Computed values

AlAg3 (space group Pm-3m) by EAM (force field) -> Debye temperature from elastic wave velocities 245.8 K
AlB2-type ZrB₂, substitutional hafnium impurity at the zirconium site, site fraction 1/8 by r2SCAN meta-GGA -> near-Fermi-level density of states (DOS, window half-width ≈ 0.4 eV) 0.091 states/eV per atom
Ag3Cl2F (space group I4/mmm) by DFT (PBE) (remark: doubtful: the cell and its end members may not have kept one structure) -> E_mix (ref. AgF and AgCl, both Fm3̄m) 7.268 meV atom⁻¹
ZrTiCu2 (space group P4/mmm) by MACE-MPA-0 (machine-learned potential) -> min. optical phonon freq. at Γ (imag. as negative) 95.02 cm^-1
hexagonal PtAg (space group No. 187), (112̄0) surface, film thickness 5.6 Å by DFT (PBE) -> surface formation energy 1.39 J m-2
Al₄TeSeO₂, free-standing 2D crystal by DFT (PBEsol) -> computed electronic band gap 0.00 eV
HfZrTi6Si8 (space group Cmmm) by optB88-vdW -> near-Fermi-level density of states (DOS, window half-width ≈ 0.4 eV) 0.571 states/eV per atom
cubic CsO4Cl (space group F-43m), (110) surface, 11.4 Å film by DFT (PBE) (remark: doubtful: the cells may differ in a second way, such as a distortion that only some of them made, so their differences needn't come from the stated change) -> surface formation energy 0.11 J m-2
tetragonal CoNiSi₄ (space group No. 123) by DFT (PBEsol) -> formation energy -0.54 eV/atom
KNa4Cl5 (space group Immm), neutral Cl vacancy (site 3 of 3), 30-atom cell, from the pure elements by SevenNet-0 (machine-learned potential) -> E_f 2.64 eV
trigonal TiSi₅C₆ (space group No. 156), substitutional nitrogen impurity at the carbon site (site 6 of 6), doped with 16.7% nitrogen by DFT-LDA -> computed largest energy gap near the Fermi level 0.656 eV, computed energy separation between the highest filled and lowest empty states 0.000 eV
rhombohedral CoCu₃Al₂ (space group No. 166), (112̄0) surface, film thickness 5.8 Å by DFT (PBE) (remark: doubtful) -> degree of spin polarisation around EF -51.62 %
orthorhombic AuIn₄ (space group No. 68), (001) surface, film thickness 12.8 Å by DFT (PBEsol) -> surface formation energy 0.73 J m-2
Sr2Mg3InAg2 (space group I4mm) by MACE-MPA-0 (machine-learned potential) -> maximum zone-centre vibrational frequency of the computational cell 204.1 cm^-1
cotunnite-type CaH2 (space group Pnma), neutral H vacancy (11-fold site), 48-atom cell by DFT (PBE) -> computed largest energy gap near the Fermi level 1.990 eV, computed energy separation between the highest filled and lowest empty states 0.860 eV
wurtzite ZnTe (space group P63mc), neutral Zn-on-Te antisite, 36-atom cell by DFT (PBEsol) -> average outward displacement of the defect's nearest neighbors -0.086 Å, maximum displacement of a host atom from its unrelaxed position 0.105 Å